Computed values

bare (-111) surface of the monoclinic polymorph of ZrO2, ordered monolayer of the phosphonic acid C8H19O3P (R-PO(OH)2 → RPO3H* + H*, R = octyl, H* on a surface anion) by optB88-vdW on rev-vdW-DF2 geometries (remark: not checked against measurements; a small difference, which magnifies errors; at one density or more, a proton has passed between the heads, so the equation gives their average form; at one density or more, protons moved, so the layer isn't quite the equation's product) → reaction energy per added molecule (on going from 2.25 to 4.51 per nm², negative if favourable) -2.7 eV
amorphous HfO2 with 6.7 OH per 100 Å² of surface, inhibitor layer of 1-hexyne (bound by BuCCH + OH* → C6H9* + H2O), 1.19 nm² of surface per supercell by r2SCAN+rVV10 (remark: this method missed its lab check on layers' densities and losses; one patch of a glass that a learned potential made) → reaction energy per added molecule (from 0 to 0.8 per nm²) 0.37 eV, reaction energy per added molecule (from 0.8 to 1.7 per nm²) 0.68 eV, reaction energy per added molecule (from 1.7 to 2.5 per nm²) 0.65 eV, reaction energy per added molecule (from 2.5 to 3.3 per nm²) 0.80 eV, reaction energy per added molecule (from 3.3 to 4.2 per nm²) 1.02 eV
a-Si3N4 with 4.3 NH2/nm² and 4.3 NH/nm², inhibitor layer of benzoic acid (bound by PhCOOH + NH2* → C7H5O2* + NH3), 1.16 nm² of surface per supercell by HSE06-D3(BJ)//r2SCAN+rVV10 (remark: r2SCAN+rVV10 missed its lab check on layers' densities and losses; one patch of a glass that a learned potential made; the slab has a lower form) → reaction energy per added molecule (from 0 to 0.9 per nm²) -0.96 eV, reaction energy per added molecule (from 0.9 to 1.7 per nm²) -0.82 eV, reaction energy per added molecule (from 1.7 to 2.6 per nm²) -0.82 eV, reaction energy per added molecule (from 2.6 to 3.4 per nm²) -0.80 eV, reaction energy per added molecule (from 3.4 to 4.3 per nm²) -0.56 eV
bare Cu(100) substrate, ordered monolayer of the sulfonic acid C18H38O3S (R-SO3H → RSO3* + ½ H2, R = octadecyl) by BEEF-vdW on rev-vdW-DF2 geometries (remark: not checked against measurements; a small difference, which magnifies errors) → reaction energy per added molecule (on going from 3.94 to 4.51 per nm², negative if favourable) -4.8 eV, reaction energy per added molecule (on going from 4.51 to 5.26 per nm², negative if favourable) 1.3 eV
bare Ru(0001) substrate, ordered monolayer of the phosphonic acid C8H19O3P (R-PO(OH)2 → RPO3H* + ½ H2, R = octyl) by rev-vdW-DF2 (remark: not checked against measurements; a small difference, which magnifies errors) → reaction energy per added molecule (on going from 3.17 to 3.97 per nm², negative if favourable) -2.8 eV, reaction energy per added molecule (on going from 3.97 to 4.54 per nm², negative if favourable) -3.0 eV
bare W(110) substrate, ordered monolayer of the carboxylic acid C13H26O2 (R-COOH → RCOO* + ½ H2, R = dodecyl) by BEEF-vdW on rev-vdW-DF2 geometries (remark: not checked against measurements; a small difference, which magnifies errors) → reaction energy per added molecule (on going from 4.04 to 4.72 per nm², negative if favourable) -3.1 eV
bare Mo(110) substrate, ordered monolayer of the alkyne C8H6 (R-C≡CH → RCC* + ½ H2, R = phenyl) by optB88-vdW on rev-vdW-DF2 geometries (remark: not checked against measurements; a small difference, which magnifies errors) → reaction energy per added molecule (on going from 3.58 to 4.09 per nm², negative if favourable) -3.4 eV, reaction energy per added molecule (on going from 4.09 to 4.77 per nm², negative if favourable) -3.3 eV
amorphous Al2O3 with 7.2 OH per 100 Å² of surface, inhibitor layer of pivalic acid (bound by tBuCOOH + OH* → C5H9O2* + H2O), 1.11 nm² of surface per supercell by rev-vdW-DF2//r2SCAN+rVV10 (remark: r2SCAN+rVV10 missed its lab check on layers' densities and losses; one patch of a glass that a learned potential made; the slab has a lower form) → reaction energy per added molecule (from 0 to 0.9 per nm²) -0.84 eV, reaction energy per added molecule (from 0.9 to 1.8 per nm²) -0.63 eV, reaction energy per added molecule (from 1.8 to 2.7 per nm²) -0.38 eV, reaction energy per added molecule (from 2.7 to 3.6 per nm²) -0.04 eV, reaction energy per added molecule (from 3.6 to 4.5 per nm²) 2.33 eV
amorphous SiO2 with 4.1 OH per 100 Å² of surface, inhibitor layer of butyltrihydroxysilane (bound by Si(nBu)(OH)3 + H* → SiC4H11O2* + H2O), 1.45 nm² of surface per supercell by HSE06-D3(BJ)//r2SCAN+rVV10 (remark: r2SCAN+rVV10 missed its lab check on layers' densities and losses; one patch of a glass that a learned potential made; the slab has a lower form) → reaction energy per added molecule (from 0 to 0.7 per nm²) -1.14 eV, reaction energy per added molecule (from 0.7 to 1.4 per nm²) -0.85 eV, reaction energy per added molecule (from 1.4 to 2.1 per nm²) -0.81 eV, reaction energy per added molecule (from 2.1 to 2.8 per nm²) -0.85 eV, reaction energy per added molecule (from 2.8 to 3.4 per nm²) -0.44 eV
bare TiN(100) slab, inhibitor layer of HCOOH (bound by HCOOH → CHO2* + ½ H2), 1.78 nm² of surface per supercell by RPBE//r2SCAN+rVV10 (remark: r2SCAN+rVV10 missed its lab check on layers' densities and losses; its electronic state is in doubt) → reaction energy per added molecule (from 0 to 0.6 per nm²) -1.57 eV, reaction energy per added molecule (from 0.6 to 1.1 per nm²) -1.58 eV, reaction energy per added molecule (from 1.1 to 1.7 per nm²) -1.53 eV, reaction energy per added molecule (from 1.7 to 2.2 per nm²) -1.48 eV, reaction energy per added molecule (from 2.2 to 3.4 per nm²) -1.39 eV, reaction energy per added molecule (from 3.4 to 3.9 per nm²) -1.36 eV
clean (101) facet of anatase-phase TiO2, ordered monolayer of the phosphonic acid C18H39O3P (R-PO(OH)2 → RPO3H* + H*, R = octadecyl, H* on a surface anion) by BEEF-vdW on rev-vdW-DF2 geometries (remark: not checked against measurements; a small difference, which magnifies errors) → reaction energy per added molecule (on going from 2.58 to 3.45 per nm², negative if favourable) -2.7 eV
bare (111) surface of Cu2O, ordered monolayer of the amine C18H39N (R-NH2 → RNH2*, R = octadecyl) by BEEF-vdW on rev-vdW-DF2 geometries (remark: not checked against measurements; a non-stoichiometric surface may be more stable; a small difference, which magnifies errors; at one density or more, not every molecule is bonded to the surface; at one density or more, includes a rearrangement of the surface) → reaction energy per added molecule (on going from 3.23 to 4.84 per nm², negative if favourable) -1.2 eV